Simulation summary

1. amorphous indium gallium zinc oxide with an atomic ratio of In:Ga:Zn = 1:2:1, free of defects: HSE06 ΔSCF on r²SCAN geometries (remark: such values missed their lab check; a learned potential made the glass) change in the average O 1s minus Ga 2p core-level binding-energy separation with respect to crystalline β-Ga$_{2}$O$_{3}$, mean over 8 quenched samples -0.24 eV, mean O 1s minus Ga 2p BE difference, change relative to crystalline β-Ga$_{2}$O$_{3}$ (min over 8 quenched samples) -0.29 eV, change in the average core-level binding-energy difference O 1s minus Ga 2p from crystalline β-Ga$_{2}$O$_{3}$, maximum among 8 quenched samples -0.16 eV, spread (1 SD) of the change in the mean O 1s − Ga 2p core-level binding energy separation among 8 quenched structures 0.04 eV, Δ(mean ΔBE O 1s − In 3d) vs crystalline In$_{2}$O$_{3}$, mean of 8 quenched samples 0.18 eV, change in the average core-level binding-energy difference O 1s minus In 3d from crystalline In$_{2}$O$_{3}$, minimum among 8 quenched samples 0.04 eV